| Crystal | Case | Theory | Remark | Result |
|---|---|---|---|---|
| amorphous gallium zinc oxide with an atomic Ga:Zn ratio of 1:2 | Zn atom (with a share of the trapped electrons; neighbours O at 1.98, 2.04 and 2.23 Å; nearest metal Zn at 2.34 Å; 4.12 Å from the defect) at interstitial H (charge -1; as a hydroxyl; nearest metals Zn at 2.2 Å, Zn at 2.4 Å, Zn at 2.4 Å, Zn at 2.4 Å and Zn at 2.7 Å) | r2SCAN ΔSCF | not checked against measurements; a learned potential made the glass; metals trap two of the electrons, and in HSE06 such forms are almost never as stable as charge +1; includes a lasting rearrangement of the glass; without the cell's charged background, about 0.2 eV higher per unit of positive charge | ΔE_B(Zn 2p) with respect to the pristine-film Zn average -0.46 eV |
| amorphous In-Ga-Zn oxide (In:Ga:Zn = 1:1:2) | Zn atom (with a share of the trapped electrons; neighbours O at 1.97, 2.05 and 2.12 Å; nearest metal In at 2.60 Å; 2.46 Å from the defect) at interstitial H (charge -1; as a hydroxyl; nearest metals Zn at 2.5 Å, Zn at 2.5 Å, Zn at 2.7 Å, Ga at 2.8 Å and In at 3.1 Å) | LAK ΔSCF on r2SCAN geometries | not checked against measurements; a learned potential made the glass; it may ionize in a larger cell; metals trap two of the electrons, and in HSE06 such forms are almost never as stable as charge +1; includes a lasting rearrangement of the glass; without the cell's charged background, about 0.2 eV higher per unit of positive charge | ΔE_B(Zn 2p) with respect to the pristine-film Zn average -0.57 eV |
| amorphous indium zinc oxide with an atomic In:Zn ratio of 1:5 | Zn atom (with a share of the trapped electrons; neighbours O at 1.97, 2.04 and 2.10 Å; nearest metal Zn at 2.58 Å; 1.64 Å from the defect) at an O vacancy with one H 2.2 Å away (charge -1; as H on metal; the missing O was bonded to 4 Zn; the metals nearest to the vacant site are Zn at 1.6 Å, Zn at 1.6 Å, Zn at 1.9 Å, Zn at 2.3 Å and Zn at 3.4 Å) | HSE06 ΔSCF on r2SCAN geometries | not checked against measurements; a learned potential made the glass; it may ionize in a larger cell; metals trap two of the electrons, and in HSE06 such forms are almost never as stable as charge +1; without the cell's charged background, about 0.2 eV higher per unit of positive charge | ΔE_B(Zn 2p) with respect to the pristine-film Zn average -0.15 eV |
| amorphous gallium zinc oxide with an atomic Ga:Zn ratio of 1:1 | Zn atom (with a share of the trapped electrons; neighbours O at 1.92, 2.05 and 2.29 Å; nearest metal Ga at 2.33 Å; 4.18 Å from the defect) at interstitial H (charge -1; as a hydroxyl; nearest metals Zn at 2.4 Å, Zn at 2.4 Å, Zn at 2.5 Å, Zn at 2.6 Å and Ga at 2.7 Å) | HSE06 ΔSCF on r2SCAN geometries | not checked against measurements; a learned potential made the glass; metals trap two of the electrons; includes a lasting rearrangement of the glass; without the cell's charged background, about 0.2 eV higher per unit of positive charge | ΔE_B(Zn 2p) with respect to the pristine-film Zn average -0.19 eV |
| InGaZnO4 (amorphous, low density, 4.75 g/cm³) | Zn atom (neighbours O at 2.00, 2.00, 2.04 and 2.18 Å; H at 1.88 Å; nearest metal In at 3.14 Å; 1.88 Å from the defect) at two interstitial H from a split H2 (charge 0; as one H on metal and a hydroxyl; the metals nearest to either H are Zn at 1.9 Å, In at 1.9 Å, Ga at 2.4 Å, In at 2.5 Å and Zn at 3.2 Å) | r2SCAN ΔSCF | not checked against measurements; a learned potential made the glass | ΔE_B(Zn 2p) with respect to the pristine-film Zn average 0.50 eV |
| a-Al2O3/a-InGaZnO4 stack | Zn atom (bonded to 3 O at 1.99 to 2.10 Å and 1 Ga at 2.46 Å; 1.8 Å from the defect's centre; 3.9 Å into the amorphous InGaZnO4 from the interface) at an O vacancy (charge 0; 3.9 Å into the amorphous InGaZnO4 from the interface) in a stack | PBEsol ΔSCF on HSE06 geometries | atoms' shifts narrowly missed their lab check; one small model of the interface; includes a wider rearrangement of the stack | Zn 2p core-level shift (CLS) referenced to the same atom in the defect-free cell -0.54 eV; Zn 2p chemical shift due to initial-state effects, relative to the same atom in the defect-free system 0.08 eV; Zn 2p chemical shift due to final-state effects, relative to the same atom in the defect-free system -0.62 eV |
| amorphous In-Ga-Zn-O (In:Ga:Zn = 2:1:3) | Zn atom (neighbours O at 2.03, 2.05, 2.07, 2.09 and 2.19 Å; nearest metal In at 2.85 Å), quenched, defect-free, sample ID 6 | LAK ΔSCF on r2SCAN geometries | not checked against measurements; a learned potential made the glass | ΔE_B(Zn 2p) with respect to the pristine-film Zn average -0.01 eV |
| amorphous indium zinc oxide with an atomic In:Zn ratio of 1:3 | Zn atom (with a share of the trapped electrons; neighbours O at 1.91, 1.99 and 1.99 Å; nearest metal In at 2.62 Å; 4.74 Å from the defect) at interstitial H (charge -1; as a hydroxyl; nearest metals Zn at 2.3 Å, Zn at 2.5 Å, Zn at 2.7 Å, In at 2.7 Å and In at 2.7 Å) | r2SCAN ΔSCF | not checked against measurements; a learned potential made the glass; it may ionize in a larger cell; metals trap two of the electrons, and in HSE06 such forms are almost never as stable as charge +1; without the cell's charged background, about 0.2 eV higher per unit of positive charge | ΔE_B(Zn 2p) with respect to the pristine-film Zn average 0.02 eV |
| amorphous In-Ga-Zn oxide (In:Ga:Zn = 1:3:6) | Zn atom (neighbours O at 1.86, 1.89 and 1.93 Å; nearest metal Ga at 2.98 Å; 3.65 Å from the defect) at interstitial H (charge +1; as a hydroxyl; nearest metals Zn at 2.2 Å, Zn at 2.4 Å, Ga at 2.4 Å, In at 2.7 Å and Zn at 2.8 Å) | HSE06 ΔSCF on r2SCAN geometries | not checked against measurements; a learned potential made the glass; without the cell's charged background, about 0.2 eV higher per unit of positive charge | ΔE_B(Zn 2p) with respect to the pristine-film Zn average 0.66 eV |
| amorphous In-Ga-Zn-O (In:Ga:Zn = 1:3:2) | Zn atom (neighbours O at 1.93, 1.97, 2.04 and 2.16 Å; nearest metal Zn at 2.68 Å; 3.68 Å from the defect) at interstitial H (charge +1; as a hydroxyl; nearest metals Ga at 2.4 Å, In at 2.6 Å, Ga at 2.7 Å, Zn at 2.9 Å and Ga at 3.2 Å) | r2SCAN ΔSCF | not checked against measurements; a learned potential made the glass; without the cell's charged background, about 0.2 eV higher per unit of positive charge | ΔE_B(Zn 2p) with respect to the pristine-film Zn average 0.21 eV |
| amorphous In-Zn oxide (In:Zn = 1:2) | Zn atom (with a share of the trapped electrons; neighbours O at 1.96, 2.04 and 2.17 Å; nearest metal Zn at 2.48 Å; 4.04 Å from the defect) at interstitial H (charge -1; as a hydroxyl; nearest metals Zn at 2.5 Å, Zn at 2.6 Å, Zn at 2.6 Å, In at 2.7 Å and In at 2.7 Å) | HSE06 ΔSCF on r2SCAN geometries | not checked against measurements; a learned potential made the glass; it may ionize in a larger cell; metals trap two of the electrons, and in HSE06 such forms are almost never as stable as charge +1; includes a lasting rearrangement of the glass; without the cell's charged background, about 0.2 eV higher per unit of positive charge | ΔE_B(Zn 2p) with respect to the pristine-film Zn average -0.20 eV |
| a-HfO2/a-InGaZn4O7 stack | Zn atom (bonded to 4 O at 1.94 to 2.19 Å; 2.5 Å from the defect's centre; 1.1 Å into the amorphous InGaZn4O7 from the interface) at an O vacancy with added H (charge +3; 1.0 Å into the amorphous HfO2 from the interface) in a stack | HSE06 ΔSCF | atoms' shifts narrowly missed their lab check; one small model of the interface; includes a wider rearrangement of the stack; atoms move off their sites; the passivant doesn't stay bonded at the defect | Zn 2p core-level shift (CLS) referenced to the same atom in the defect-free cell 0.72 eV |
| amorphous indium zinc oxide with an atomic In:Zn ratio of 1:1 | Zn atom (neighbours O at 1.91, 1.96 and 2.07 Å; H at 1.60 Å; nearest metal Zn at 2.82 Å; 1.6 Å from the defect) at an O vacancy with one H 2.3 Å away (charge -1; as H on metal; the missing O was bonded to 1 In and 3 Zn; the metals nearest to the vacant site are In at 1.5 Å, Zn at 1.7 Å, Zn at 1.9 Å, Zn at 2.4 Å and Zn at 3.4 Å) | r2SCAN ΔSCF | not checked against measurements; a learned potential made the glass; it may ionize in a larger cell; metals trap two of the electrons, and in HSE06 such forms are almost never as stable as charge +1; without the cell's charged background, about 0.2 eV higher per unit of positive charge | ΔE_B(Zn 2p) with respect to the pristine-film Zn average -0.10 eV |
| amorphous In-Ga-Zn oxide (In:Ga:Zn = 5:1:3) | metal atom (of those within 4 Å) whose 1s level changes most at interstitial H (charge +1) | HSE06 ΔSCF on r2SCAN geometries | not checked against measurements; a learned potential made the glass; without the cell's charged background, about 0.2 eV higher per unit of positive charge; some sites aren't minima in HSE06; some sites include a lasting rearrangement of the glass | lower end of the range of Zn 2p binding-energy shifts ΔE_b at 8 Zn sites (zero at the Zn mean of the film without defects) -0.20 eV; highest Zn 2p core-level shift among 8 Zn sites, relative to the mean Zn 2p binding energy of the defect-free film 0.28 eV |
| hexagonal gallium nitride | Zn at the Ga position adjacent to F at the N position, charge -1, atom: Zn with 3 N at 1.96 to 1.99 Å and 1 F at 2.08 Å, part of the defect | r2SCAN ΔSCF | such values missed their lab check, which had only other elements | ΔE_B(Zn 2p) relative to Zn_Ga (q = -1) 0.62 eV; initial-state Zn 2p binding-energy shift with respect to the Zn_Ga defect with charge -1 0.58 eV; Zn 2p XPS shift due to final-state effects (referenced to zinc substituting for gallium in the -1 charge state) 0.04 eV |
| a-Al2O3/a-InGaZn4O7 stack | Zn atom (bonded to 3 O at 1.88 Å; 2.6 Å from the defect's centre; 2.7 Å into the amorphous InGaZn4O7 from the interface) at an O vacancy (charge +2; 1.4 Å into the amorphous InGaZn4O7 from the interface) in a stack | HSE06 ΔSCF | atoms' shifts narrowly missed their lab check; one small model of the interface | Zn 2p core-level shift (CLS) referenced to the same atom in the defect-free cell 1.12 eV |
| amorphous gallium zinc oxide with an atomic Ga:Zn ratio of 1:5 | Zn atom (neighbours O at 1.90, 1.94, 1.98 and 2.11 Å; nearest metal Zn at 2.92 Å; 2.33 Å from the defect) at interstitial H (charge +1; as a hydroxyl; nearest metals Zn at 2.3 Å, Zn at 2.4 Å, Zn at 2.4 Å, Ga at 2.6 Å and Zn at 3.1 Å) | HSE06 ΔSCF on r2SCAN geometries | not checked against measurements; a learned potential made the glass; includes a lasting rearrangement of the glass; without the cell's charged background, about 0.2 eV higher per unit of positive charge | ΔE_B(Zn 2p) with respect to the pristine-film Zn average -0.06 eV |
| amorphous In-Ga-Zn-O (In:Ga:Zn = 2:1:2) | Zn atom (neighbours O at 1.95, 1.97, 2.03 and 2.07 Å; nearest metal Zn at 2.88 Å; 2.66 Å from the defect) at interstitial H (charge +1; as a hydroxyl; nearest metals In at 2.6 Å, Zn at 2.7 Å, In at 2.7 Å, Ga at 2.7 Å and In at 3.0 Å) | r2SCAN ΔSCF | not checked against measurements; a learned potential made the glass; without the cell's charged background, about 0.2 eV higher per unit of positive charge | ΔE_B(Zn 2p) with respect to the pristine-film Zn average 0.63 eV |
| amorphous gallium zinc oxide with an atomic Ga:Zn ratio of 2:1 | Zn atom (neighbours O at 1.92, 1.96, 1.98 and 2.11 Å; nearest metal Ga at 2.69 Å; 3.39 Å from the defect) at interstitial H (charge +1; as a hydroxyl; nearest metals Ga at 2.5 Å, Zn at 2.6 Å, Ga at 3.2 Å, Zn at 3.3 Å and Ga at 3.3 Å) | LAK ΔSCF on r2SCAN geometries | not checked against measurements; a learned potential made the glass; includes a lasting rearrangement of the glass; without the cell's charged background, about 0.2 eV higher per unit of positive charge | ΔE_B(Zn 2p) with respect to the pristine-film Zn average 0.06 eV |
| amorphous In-Ga-Zn-O (In:Ga:Zn = 10:1:1) | Zn atom (neighbours O at 1.90, 1.94, 2.02, 2.19 and 2.23 Å; nearest metal In at 2.93 Å), quenched, defect-free, sample ID 5 | LAK ΔSCF on r2SCAN geometries | not checked against measurements; a learned potential made the glass | ΔE_B(Zn 2p) with respect to the pristine-film Zn average -0.39 eV |
| amorphous In-Ga-Zn-O (In:Ga:Zn = 1:1:4) | nearest metal to an H on metal at an O vacancy holding one H (charge -1; with two electrons trapped on metals) | HSE06 ΔSCF on r2SCAN geometries | not checked against measurements; a learned potential made the glass; without the cell's charged background, about 0.2 eV higher per unit of positive charge; most sites may ionize in a larger cell; some sites include a lasting rearrangement of the glass; most sites are probably less stable than at charge +1 | average Zn 2p binding energy of the 3 sites bonded to 2 O and 1 H minus the average for Zn in the defect-free film 0.35 eV; average Zn 2p binding energy of the 12 sites bonded to 3 O and 1 H minus the average for Zn in the defect-free film 0.09 eV |
| amorphous In-Ga-Zn-O (In:Ga:Zn = 1:4:1) | Zn atom (neighbours O at 1.90, 1.95, 2.01, 2.24 and 2.33 Å; nearest metal Ga at 2.83 Å), quenched, defect-free, sample ID 8 | r2SCAN ΔSCF | not checked against measurements; a learned potential made the glass | ΔE_B(Zn 2p) with respect to the pristine-film Zn average -0.47 eV |